Simulation summary

indium gallium zinc oxide [P2/m], oxygen-site fluorine neighboring gallium-site aluminum (F$_{\mathrm{O}}$–Al$_{\mathrm{Ga}}$), Ga and Zn ordered in rows, charge +1, on the O site with 1 Ga at 1.94 Å and 3 In at 2.21 to 2.23 Å, atom: Al with 4 O at 1.77 to 1.91 Å and 1 F at 2.04 Å, part of the defect by PBEsol ΔSCF on r2SCAN geometries (remark: such values missed their lab check, which had only other elements) → Al 2p core-level binding energy shift relative to substitutional Al on the Ga site in charge state 0 0.50 eV